Calculated properties

| compound | case | method | shortest W–Ru interatomic distance [angstrom] | shortest W–Al interatomic distance [angstrom] | Bader charge q$_B$ of the W impurity [e] | dilation normal to the GB plane relative to the clean GB [angstrom] |
|---|---|---|---|---|---|---|
| W-for-Ru substitution at the Σ7 [$\bar{1}$11] (321) symmetrical tilt GB of RuAl (CsCl prototype) | areal solute density 1.0 atoms/nm² | r2SCAN meta-GGA | 2.48 | 2.66 | -0.03 | 0.02 |